DFT results

| compound | system | functional | remark | ΔE$_{sol}$ (free gas → dissolved state, negative if exothermic) [eV] |
|---|---|---|---|---|
| phosphosilicate glass with one P to eight Si (modelled as Si32P4O74) | one NO molecule, at one cell's lowest site, centred 3.29 Å from the nearest atom of the undisturbed glass, closest contact O to O 3.08 Å | PBE0-D3(BJ) on r2SCAN+rVV10 geometries | not checked against measurements; the glass is a bond-switching model; the search can miss sites where the gas takes an electron or reacts | -0.30 |